Calculated properties

Q: What does DD-PBE0 on HSE06 geometries give for La on Zr's site next to W on Hf's site in HfZrO4 (Pc) (polar orthorhombic phase, Hf and Zr in alternate (001) planes, charge -2, spin 3/2, about C1 symmetry, nucleus: Hf with 7 O at 2.04 to 2.25 Å, 3.41 Å from the atom with the most spin) (remark: hardly checked against measurements for such a metal; the isotropic part lacks core polarization)?
A: The isotropic hyperfine coupling constant of ¹⁷⁷Hf is 4.04 MHz and the axial part (A∥ − A<sub>iso</sub>)/2 of the ¹⁷⁷Hf hyperfine tensor is 0.17 MHz.

Q: What does HSE06//r2SCAN+rVV10 give for rutile-type SnO<sub>2</sub>(110) with an adsorbed coverage of 9.3 H per nm² on the initially bare surface (1.29 nm² surface cell) (remark: a rebuilt layer, which a real surface needn't reach; sensitive to the slab's thickness)?
A: The vacuum-referenced VBM of the slab's upper half is -4.63 eV and the CBM of the slab's upper half vs. vacuum is -2.57 eV.

Q: What does DFT (r2SCAN) give for an O atom (bonded to 2 In and 2 Zn; to 2 In and 3 Zn without the defect; 2.90 Å from the defect) at an O vacancy (charge 0; the missing O was bonded to 1 In and 2 Zn; nearest metals In at 1.3 Å, Zn at 1.7 Å, Zn at 2.7 Å, Zn at 2.8 Å and Zn at 3.2 Å) in amorphous InGaZnO_x (In/Ga/Zn molar ratio 5/1/6) (remark: not checked against measurements; a learned potential made the glass; includes a lasting rearrangement of the glass; with the core hole its sign may differ)?
A: The initial-state chemical shift of the O 1s binding energy from its mean in the defect-free film is -0.03 eV and the initial-state O 1s core-level shift (CLS) from the same atom's binding energy in the pristine structure is -0.10 eV.

Q: What does HSE06//r2SCAN+rVV10 give for MgO(100), bare before modification, with each of 5.7 O per nm² replaced by 2 Br (1.41 nm² surface cell) (remark: a rebuilt layer, which a real surface needn't reach)?
A: The vacuum level offset between the modified and unmodified surfaces (modified minus unmodified), referenced to the bulk-like region of the slab is 2.49 eV.

Q: What does DFT (r2SCAN) give for a gallium–sulfur defect pair (GaAl–SN) in wurtzite AlN (P6<sub>3</sub>mc) (energetically preferred configuration in each charge state) (remark: not checked against measurements)?
A: The ΔV<sub>rel</sub> (q = +1, E<sub>F</sub> = E<sub>V</sub>) is 14.0 Å³, the Ω<sub>rel</sub> for q = +1 with E<sub>F</sub> at the conduction-band minimum is 20.8 Å³, the change in formation energy per unit tensile biaxial strain in the (001) plane for charge state +1 with the Fermi level at the valence band maximum is -168 meV/%, the minimum ∂E<sub>form</sub>/∂ε over orientations, uniaxial tension along [100] with lateral relaxation, charge state +1, Fermi level at E<sub>v</sub> is -64 meV/% and the upper limit over orientations of the formation energy vs. tensile strain slope, uniaxial stress along [100], charge +1, Fermi energy at the valence band edge is -58 meV/%.

Q: What does HSE06 at r2SCAN's lattice give for a silicon–zirconium defect pair (SiLa–ZrLa) in hexagonal La<sub>2</sub>O<sub>3</sub> (charge +2, C1 but nearly Cs symmetry, local vibrational mode: the highest of 4 found about its light atoms, mainly a stretch of O-Si) (remark: its lab check passed, but had no case like this)?
A: The ω<sub>harm</sub> is 899 cm⁻¹.

Q: What does transition-state theory on RPBE give for Rh adatom at a close-packed Ni(100) step (remark: the same calculation in r2SCAN+rVV10 missed its lab check on barriers)?
A: The step-edge diffusion hop rate per path along the lower side of the step at 25 °C is 100000 s⁻¹, the step-edge diffusion hop rate per path along the lower side of the step at 100 °C is 3.3e+06 s⁻¹, the step-edge diffusion hop rate per path along the lower side of the step at 250 °C is 1.8e+08 s⁻¹ and the step-edge diffusion hop rate per path along the lower side of the step at 400 °C is 1.6e+09 s⁻¹.

Q: What does transition-state theory on rev-vdW-DF2//r2SCAN+rVV10 give for the reaction Ga(CH3)3(g) + H* → Ga(CH3)2* + CH4(g) (exchange with a surface group; the molecule's C atom bonds to the surface group's H atom, and the rest of the molecule stays on the surface) at a surface N adatom on H-covered InN(0001) surface with (2×2) periodicity and N adatoms (1.30 nm² surface cell) (remark: not checked against measurements)?
A: The common logarithm of the barrier-crossing frequency per free site, in s⁻¹, from the gas at 1 Torr and 400 °C is 2.2, the common logarithm of the barrier-crossing frequency per free site, in s⁻¹, from the gas at 1 Torr and 550 °C is 2.0, the common logarithm of the barrier-crossing frequency per free site, in s⁻¹, from the gas at 1 Torr and 700 °C is 1.9, the decadic logarithm of the kinetic constant in 1/s for an intermediate crossing the barrier at 400 °C is 1.4, the decadic logarithm of the kinetic constant in 1/s for an intermediate crossing the barrier at 550 °C is 3.6 and the decadic logarithm of the kinetic constant in 1/s for an intermediate crossing the barrier at 700 °C is 5.1.

Task: estimate the RPBE//r2SCAN+rVV10 result for the removal of one surface atom as GeBr4(g) on Br/Si<sub>0.5</sub>Ge<sub>0.5</sub>(100)-p(2×2) (buckled dimers) at 8.2 Br nm⁻², from the clean surface (1.23 nm² surface cell) (remark: not checked against measurements; a rebuilt layer, which a real surface needn't reach; an upper bound; one random arrangement of the alloy).
Answer: lowest removal energy found among the sites, with any ligands supplied by the surface 2.34 eV

Task: estimate the hybrid DFT (HSE06) result for a carbon–phosphorus defect pair (CN–PSi) in N<sub>2</sub>OSi<sub>2</sub> (Cmc2<sub>1</sub>) (energetically preferred configuration in each charge state) (remark: the supercell may bias an open shell's anisotropy; not checked against measurements).
Answer: change in formation energy per unit tensile biaxial strain in the (001) plane for charge state +1 with the Fermi level at the valence band maximum 58 meV/% and first derivative of the defect formation energy with respect to tensile strain, [100] uniaxial stress, q = +1, Fermi level pinned at the top of the valence band 52 meV/%

Task: estimate the r2SCAN+rVV10//rev-vdW-DF2 result for SiH<sub>3</sub>CH<sub>3</sub>* → CH<sub>3</sub>* + SiH<sub>3</sub>* on Si/NbSi<sub>2</sub>(10-12) (Si-terminated substrate, 13.7 added Si/nm²) (surface cell area 1.53 nm²) (remark: not checked against measurements; the surface itself rearranges; the layer rearranges into a higher form than its reference, and a lower one may exist; the layer has a lower arrangement that the search missed).
Answer: ΔE of reaction with adsorbates at infinite separation -1.16 eV

Task: estimate the DFT (r2SCAN) result for a germanium–platinum defect pair (GeSi–PtSi) in c-Si (spin magnetic moments of 0 and 1 μB in charge states 0 and -1, respectively) (remark: the spin is unsure; the pair isn't bound at some charges; other motions may carry the capture; the carrier changes its orbital on the way; such barriers missed their lab check, and real ones can be far lower).
Answer: Marcus barrier for valence-band hole capture by the -1 charge state 0.83 eV

Q: What does hybrid DFT (HSE06) give for a phosphorus–silicon defect pair (PSi–SiHf) in HfO<sub>4</sub>Si (I4<sub>1</sub>/amd) (charge 0, spin 1/2, about C1 symmetry, nucleus: P with 4 O at 1.50 to 1.57 Å, part of the defect, 3.39 Å from the atom with the most spin)?
A: The atomic spin population (Voronoi partitioning) is 0.002 electrons, the spin-up minus spin-down p occupation in the atom's PAW sphere is 0.001 electrons and the d-projected spin magnetization within the atom's PAW sphere is 0.001 electrons.

Q: What does r2SCAN+rVV10 give for the ligand transfer F* + Ga(NMe2)3 → NMe2* + GaF(NMe2)2, which hands NMe2 to a top Al atom (originally bonded to 3 O and 3 F) on fluorinated α-Al<sub>2</sub>O<sub>3</sub>(0001) with 15.3 F/nm² (1.37 nm² surface cell) (remark: a surface atom is also pulled from its site; the product has a lower form)?
A: The ΔZPE of reaction (separated reactants → separated products) is -0.03 eV.

Task: estimate the PBEsol ΔSCF on r2SCAN+rVV10 geometries result for a surface N atom (bonded to H and Si, and to W of the adsorbate; level with the adsorbate-free surface's top heavy atom) beside reacted WF6 (split into F5W (on N) and F (on Si)) on amorphous Si3N4 with 4.3 F and 4.3 NH per nm² (coverage 0.86 per nm²) (remark: its lab check passed, but had no case like this; one small patch, and a learned potential made the glass; the surface is metastable, as it has a lower form; other products may be lower).
Answer: binding energy E<sub>b</sub> of the nitrogen 1s level with respect to the vacuum level of the surface without adsorbates (calibrated to one measured line) 403.53 eV and N 1s CLS relative to the substrate component 0.60 eV

Task: estimate the rev-vdW-DF2 result for gaseous NbC13H31O5, the monomer of Nb2(OiPr)8(OMe)2 (from the crystal with space group P-1, 1 formula unit per primitive cell, hypothetical packing copied from the Ta analogue).
Answer: permanent dipole moment 0.86 D and lowest normal-mode frequency (harmonic) 11 cm⁻¹

Task: estimate the ωB97X-D3(BJ) result for an intermediate of the gas-phase ligand exchange MoO2(acac)2 + BH3 → MoH(O)2(acac) + BH2OC(CH3)(CHC(CH3)(O)) (singlet, with both the old and the new bonds; acac: acetylacetonate).
Answer: B-O bond distance (bond that forms during the reaction) 1.53 Å and MBO(B–O) for the bond formed during the reaction 0.74

Q: What does ωB97X-D3(BJ) give for the gas-phase oxidative addition Rh(EtCp)(CO) + CH4 → RhH(EtCp)(CH3)(CO)?
A: The ΔS<sub>r</sub>(T = 298 K, P = 1 bar) is -155.5 J/(mol K) and the zero-point energy correction to the reaction enthalpy is 7.3 kJ mol⁻¹.

Task: estimate the DFT (r2SCAN) result for a Ga atom (bonded to 4 O; 3.73 Å from the defect) at interstitial H (charge -1; as a hydroxyl; nearest metals In at 2.5 Å, Ga at 2.7 Å, In at 2.8 Å, In at 2.8 Å and In at 3.1 Å) in amorphous indium-gallium oxide (3:1 In:Ga) (remark: not checked against measurements; a learned potential made the glass; metals trap two of the electrons, and in HSE06 such forms are almost never as stable as charge +1; without the cell's charged background, about 0.2 eV higher per unit of positive charge; with the core hole its sign may differ).
Answer: initial-state chemical shift of the Ga 1s binding energy from its mean in the defect-free film -0.36 eV and initial-state Ga 1s core-level shift (CLS) from the same atom's binding energy in the pristine structure -0.06 eV

Task: estimate the DFT (r2SCAN) result for an O atom (bonded to 4 In; 3.88 Å from the defect) at an O vacancy holding two H (charge 0; as two H on metals; the missing O was bonded to 3 In and 1 Zn; nearest metals In at 2.0 Å, In at 2.1 Å, In at 2.4 Å, Zn at 2.7 Å and In at 3.3 Å) in amorphous indium-zinc oxide (2:1 In:Zn) (remark: not checked against measurements; a learned potential made the glass; with the core hole its sign may differ).
Answer: initial-state chemical shift of the O 1s binding energy from its mean in the defect-free film 0.50 eV and initial-state O 1s core-level shift (CLS) from the same atom's binding energy in the pristine structure -0.01 eV

Q: What does harmonic transition-state theory on RPBE//rev-vdW-DF2 give for the reaction Rh(EtCp)(CO)2* → Rh(CO)2* + (EtCp)* on Rh(111) precovered with 5.7 NH per nm² (1.57 nm² cell) (remark: DFT didn't follow the whole path; may be too fast, as any rise to the separated fragments isn't counted)?
A: The log10 k<sub>f</sub>(200 °C) in s⁻¹ is -8.1, the log10 k<sub>f</sub>(300 °C) in s⁻¹ is -4.5, the log10 k<sub>f</sub>(400 °C) in s⁻¹ is -2.0 and the log10 of the probability of reaction per impinging gas molecule at 300 °C, provided the layer does not block it is -22.8.

Q: What does LAK give for interstitial boron in a stack of amorphous Al<sub>2</sub>O<sub>3</sub> sandwiched between Ru(0001) electrodes (interface 1, 1.5 Å from the electrode's surface plane, 10.5×10¹³ /cm²) (remark: one site in one model)?
A: The Bader charge transfer from defect to electrode, in electrons gained by the electrode is 0.87 and the QTAIM atomic charge of B is 1.48 e.

Task: estimate the PBEsol ΔSCF on r2SCAN+rVV10 geometries result for an O atom (bonded to N and Ga of the surface) of adsorbed atomic O on clean GaN(10-10) (areal coverage of 1.01 per square nanometer) (remark: its lab check passed, but had no case like this).
Answer: binding energy E<sub>b</sub> of the oxygen 1s level with respect to the vacuum level of the surface without adsorbates (calibrated to one measured line) 535.66 eV

Task: estimate the DFT (r2SCAN) result for an In atom (bonded to 7 O; to 6 O without the defect; 3.04 Å from the defect) at an O vacancy (charge +2; the missing O was bonded to 2 In and 1 Ga; nearest metals Ga at 2.0 Å, In at 2.3 Å, In at 2.5 Å, Ga at 2.7 Å and In at 3.0 Å) in amorphous indium-gallium oxide (2:1 In:Ga) (remark: not checked against measurements; a learned potential made the glass; without the cell's charged background, about 0.2 eV higher per unit of positive charge; with the core hole its sign may differ).
Answer: initial-state chemical shift of the In 1s binding energy from its mean in the defect-free film 0.64 eV and initial-state In 1s core-level shift (CLS) from the same atom's binding energy in the pristine structure 0.14 eV

Task: estimate the DFT (r2SCAN) result for a free-standing 5.38 nm thick (001) film of Al3Zr (I4/mmm) (D023 structure, 37 atomic layers, both faces Al-terminated and cut 2.14 Å above the next Al/Zr layer, 300 K, current along [010], by projection on atomic spheres).
Answer: relative contribution of atomic layer 7 from the top (aluminum) to the ballistic conductance 1.2 %, relative contribution of atomic layer 8 from the top (aluminum) to the ballistic conductance 0.7 %, relative contribution of atomic layer 9 from the top (zirconium) to the ballistic conductance 5.4 %, relative contribution of atomic layer 10 from the top (aluminum) to the ballistic conductance 1.2 %, relative contribution of atomic layer 11 from the top (zirconium) to the ballistic conductance 5.5 % and relative contribution of atomic layer 12 from the top (aluminum) to the ballistic conductance 0.6 %

Q: What does transition-state theory on r2SCAN+rVV10 give for an isolated Ti adatom on Ta(110) under 1.5% biaxial tensile strain (remark: not checked against measurements; functionals disagree on its spin)?
A: The jump rate per path along the easiest diffusion direction at 25 °C is 2.5e+08 s⁻¹, the jump rate per path along the easiest diffusion direction at 100 °C is 1.5e+09 s⁻¹, the jump rate per path along the easiest diffusion direction at 250 °C is 1.2e+10 s⁻¹ and the jump rate per path along the easiest diffusion direction at 400 °C is 3.9e+10 s⁻¹.

Q: What does HISS give for a rhenium atom occupying a tungsten lattice site (ReW) in 2H-Se<sub>2</sub>W (spin magnetic moments of 0 and 1 μB in charge states +1 and 0, respectively) (remark: probably too deep; this method missed its lab check)?
A: The (0/+) level relative to the valence band maximum is 1.00 eV and the (0/+) level's depth below the conduction band minimum is 0.53 eV.

Q: What does transition-state theory on r2SCAN+rVV10 give for the reaction Ge-S + NH3 → Ge-NH2 + H-S of one molecule with one Ge-S bond in vitreous GeS<sub>2</sub> (one bond selected for low E<sub>product</sub>, r = 2.42 Å, θ(Ge–S–Ge) = 89°, nearest neighbors of attacked Ge: 2 S, of leaving S: 2 Ge) (remark: not checked against measurements; a learned potential made the glass; may be several orders of magnitude too high; the highest of 2 saddles; includes a lasting rearrangement of the glass; no tunnelling or back reaction)?
A: The reaction rate per bond at 25 °C in equilibrium with a gas reservoir at 1 bar (log10 of the value in s⁻¹) is 0.2.

Q: What does DFT (r2SCAN) give for RuSi (Pm-3m) ((112)[11-1] shear loading, all other σ<sub>ij</sub> = 0) (remark: past the first instability in r2SCAN)?
A: The shear-induced dilatation at 14% shear strain is 1.8 %, the shear-induced dilatation at 17.5% shear strain is 2.7 %, the shear-induced dilatation at 21% shear strain is 3.8 %, the shear-induced dilatation at 24.5% shear strain is 4.9 %, the shear-induced dilatation at 28% shear strain is 6.2 % and the shear-induced dilatation at 31.5% shear strain is 7.4 %.

Q: What does harmonic transition-state theory on optB88-vdW//rev-vdW-DF2 give for the reaction Al(CH3CH(CH2)CH3)(Cp)* → Al(CH3CH(CH2)CH3)* + (Cp)* on Al-terminated NiAl(100) (remark: the same calculation in rev-vdW-DF2 missed its lab check on barriers; an adsorbate's ring lies on the surface, and has nearly left its metal; no saddle, as the path falls straight to the products)?
A: The log10 k<sub>f</sub>(200 °C) in s⁻¹ is 9.4, the log10 k<sub>f</sub>(300 °C) in s⁻¹ is 10.2 and the log10 k<sub>f</sub>(400 °C) in s⁻¹ is 10.7.

Task: estimate the DFT (PBEsol) result for Au diffusion along the Σ11 (113)[1-10] symmetric tilt grain boundary in fcc Ir (remark: the same calculation in r2SCAN missed its lab check).
Answer: E<sub>m</sub> of the substitutional Au–Ir vacancy pair along [1-10] 1.72 eV and E<sub>m</sub> of the substitutional Au–Ir vacancy pair along [33-2] 2.76 eV

Task: estimate the HISS result for O interstitial near the amorphous Al<sub>2</sub>O<sub>3</sub>/amorphous In<sub>3</sub>GaZn<sub>2</sub>O<sub>8</sub> interface (on the amorphous Al<sub>2</sub>O<sub>3</sub> side of interface 2 at 5.0 Å, 2 Al + 1 O neighbours in the 0 state and 3 Al in the -2 state, Fermi level at the valence-band maximum of amorphous In<sub>3</sub>GaZn<sub>2</sub>O<sub>8</sub>, isolated O<sub>2</sub> molecules as reservoir) (remark: one site in one model; not checked against measurements).
Answer: formation energy of the 0 charge state 0.88 eV